Simulation summary

| Formula | Space group | System | Method | Remark | Electron affinity [eV] | measured |
|---|---|---|---|---|---|---|
| perovskite barium hafnium sulfide | - | (100) face, top layer 2 S, then Ba, from the bulk band edges | HSE06 | - | 4.69 | - |
| zinc indium telluride | I-4 | (100) face, top layer Te, then Te and ZnIn2, from the bulk band edges | HSE06 | - | 4.32 | - |
| Ca2Hf7O16 | R-3 | (11-23) face, top layer 5 O, then 3 O, from the bulk band edges | r²SCAN | - | 1.92 | - |
| beta-tin(II) tetraborate | - | (100) face, top layer B, then 2 O, from the bulk band edges | r²SCAN | - | 2.77 | - |
| thorium titanate | C2/c | (111) face, top layer O, then O and TiO2, from the bulk band edges | r²SCAN | - | 3.59 | - |
| Cu2Ga2SeS3 | C2 | (20-1) surface, ending in S over Ga, from the bulk band edges | HSE06 | - | 4.01 | - |
| C8H4ClN2OTl | P2_1/c | (001) face, top layer a half layer of H, then Cl, from the bulk band edges | HSE06 | - | 2.80 | - |
| AuInSe2 | I-42m | (105) face, top layer Se, then Au and In, from the bulk band edges | r2SCAN+rVV10 | - | 4.15 | - |
| wurtzite gallium(III) antimonide | - | (10-10) face, top layer GaSb, then GaSb, from the bulk band edges | r2SCAN+rVV10 | - | 4.11 | GaSb (zinc blende, F-43m): electron affinity = 4.06 eV |
| AgCd2InSe4 | I-42m | (110) surface, ending in AgInSe2 over Cd2Se2, from the bulk band edges | r2SCAN+rVV10 | - | 5.07 | - |
| TbO(OH) | P21/m | (100) surface, ending in H over 2 O, from the bulk band edges | r²SCAN | 4f levels left out | 0.71 | - |
| stannite-type copper cobalt tin sulphide | - | (001) face, top layer a half layer of Cu, then 2 S, from the bulk band edges | r²SCAN | - | 4.36 | - |
| Y3AsO6 | Cmc21 | (110) surface, ending in O over As, from the bulk band edges | HSE06 | - | 0.99 | - |
| lithium triniobate | P2_1/c | (10-1) face, top layer 4 O, then Nb, from the bulk band edges | HSE06 | - | 4.46 | - |
| TiV2O7 | Pa-3 | (100) face, top layer O, then V, from the bulk band edges | r²SCAN | - | 6.65 | - |
| BaCaCoN2 | C2/m | (100) face, top layer N, then Ba, from the bulk band edges | r²SCAN | The ionisation energy lies outside the usual range, so it may be wrong | 1.25 | - |